Simulation summary

XA-type Fe2CoSi(110) surface, 3.9 Å slab by optB88-vdW -> total magnetic moment per atom 1.5 Bohr magnetons per atom
Ca4BiTe2Br (Cccm) by HSE06 -> hole eff. mass (directional harmonic avg.) 0.310 m_0, median of the optical transition energies 5.033 eV
MgCdSSe (P3m1), arsenic-for-sulfur substitution (As_{S}) (next to 3 Cd and 1 Mg), sublattice concentration 1/8 by r2SCAN -> substitutional energy 2.8 eV
SrSiAs2O8(100) surface (C2/m), 11.8 Å slab by vdW-DF3-opt1 (remark: doubtful: it includes the strain energy of another functional's geometry) -> surface energy γ 1.9 J/m2
PdSe2, (11-20) film, ~8 Å thick, outermost Pd replaced by Sn by HSE06 (remark: doubtful) -> vacuum work function 4.3 eV
ScZrRh2 (P4/mmm), hafnium-for-scandium substitution (Hf_{Sc}), sublattice concentration 1/8 by HSE06 -> substitutional energy 0.5 eV
Yb4Rh7Sb6 (Im-3m), In substituting for Sb, 1 in 24 by PBEsol -> substitutional energy 0.7 eV
NbPt9Zn2 (P4/mmm), neutral vacant platinum site (Vac_{Pt}) (site 2 of 4), 24 atoms per supercell, pure elements as reference by PBEsol -> ΔEf 1.5 eV
K2CaSn2S4 (C2/m), neutral S vacancy (5-fold site), 27-atom cell by HSE06 -> largest displacement of a host atom 0.555 Å
Ba3AlO (Pm-3m) by MACE-MPA-0 (machine-learned potential) -> shear modulus (VRH average) 20.35 GPa, Young's modulus E in the Hill approximation 50.31 GPa, elastic tensor component C11 59.20 GPa, elastic tensor component C12 18.05 GPa, elastic tensor component C44 20.20 GPa, Voigt-Reuss-Hill Poisson ratio ν_VRH 0.236
Zr6NiCl15 (Im-3m), S substituting for Cl (site 1 of 2), 1 in 30 by BEEF-vdW -> substitutional energy 0.8 eV
RuIrPd(11-20) surface (P3m1), 5.4 Å slab by HSE06 -> computed band gap 0.0 eV
Zn4SbP3I4 (Cm) by rev-vdW-DF2 -> formation energy referenced to the Cmcm phases of ZnSbI and ZnPI -3.083 meV atom⁻¹
V4Rh4Co (I4/mmm), palladium-for-rhodium substitution (Pd_{Rh}), sublattice concentration 1/12 by PBEsol -> average DOS within approximately ±0.4 eV of the Fermi level 1.103 states/eV per atom
Cd2SPo (I-42d), (110) surface, 8.9 Å film by MS0 -> EA 4.1 eV
Sr2Ag3Zn (Fmmm), Ba substituting for Sr (next to 8 Ag and 4 Zn), 1 in 12 by r2SCAN -> unit-cell edge length a 8.420 Å, b-axis lattice constant 9.342 Å, lattice parameter c 16.23 Å, average distance from the dopant site to its 12 nearest neighbors 3.461 Å, change in cell volume per atom 0.930 %
Ga9Al16Pb2P18As9 (Cm), close pair by PBEsol -> minimum Pb–Pb separation 4.102 Å
CaCoMnGe2 (I-4m2), (100) surface, 7.9 Å film by WC -> total magnetic moment per atom 0.6 Bohr magnetons per atom
MgIn8, (001) film, ~10 Å thick, outermost In replaced by Cd by r2SCAN -> vacuum work function 4.2 eV
MgYAgAu (I4/mmm) by HSE06 -> V/N 21 Å3/atom
ThRhSb (F-43m), (110) surface, 4.7 Å film by MACE-MPA-0 (machine-learned potential) -> surface energy γ 1.0 J/m2
WAs2 (C2/m), germanium-for-arsenic substitution (Ge_{As}) (6-fold site), sublattice concentration 1/24 by r2SCAN -> substitutional energy -0.1 eV
CdC4N2H4Cl2(100) surface (C2/m), 11.5 Å slab by HISS -> EA 3.5 eV
InTiO2 (C2/m) by r2SCAN -> compression modulus 139 GPa
PbCdOCl2(010) surface (P2_1/c), 6.0 Å slab by PBEsol -> EA 3.5 eV
Cs4H3Br (Pmmm) by HSE06 (remark: doubtful) -> hole eff. mass (directional harmonic avg.) 0.955 m_0
BaAuZn2Ge (I4mm), indium-for-gold substitution (In_{Au}), sublattice concentration 1/5 by LDA -> average DOS within approximately ±0.4 eV of the Fermi level 0.371 states/eV per atom
GaAl4As4Sb (C2) by mBJ -> conduction-band effective mass 0.22 m_0
HfPd3, (0001) film, ~12 Å thick by r2SCAN -> average DOS within approximately ±0.2 eV of the Fermi level 0.214 states/eV per atom
MnCo2Al (Fm-3m), molybdenum-for-manganese substitution (Mo_{Mn}), sublattice concentration 1/8 by r2SCAN -> average DOS within approximately ±0.4 eV of the Fermi level 0.567 states/eV per atom, spin polarization near the Fermi level 36.50 %, net spin magnetization integrated over the cell 31.3 μB, largest on-site spin moment 3.054 μB
Hf2Nb2TiC5 (R3m), neutral vacant hafnium site (Vac_{Hf}) (site 1 of 2), 40 atoms per supercell, pure elements as reference by PBEsol -> ΔEf 7.8 eV
Zr5Ti4Ir4 (I4/m), (110) surface, 14.9 Å film by r²SCAN+SOC (remark: doubtful: it includes the strain energy of another functional's geometry) -> surface energy γ 2.2 J/m2